First-principles data

Within LDA on r²SCAN+rVV10 geometries, a polar o-phase (Pca21) Hf$_{0.5}$Zr$_{0.5}$O$_{2}$ (001) film with 6 layers of metal ions and vacuum on both sides (c polar axis, Hf and Zr ordered in alternate planes, 1×2 lateral cell, 2 pairs of OH⁻ (positive face) and H⁺ (negative face), 2 Sm at Hf sites plus 1 O vacancy per 53 Å² cell, dopants in the surface cation layer of the negative face) (remark: the same calculation in r2SCAN+rVV10 missed its lab check; includes a lasting rearrangement of the host; the doped film is only metastable with the dopants in the middle; includes a rearrangement of a face with the dopants in the middle) is found to have a segregation energy relative to the film centre, negative if favourable of -0.459 eV per Sm.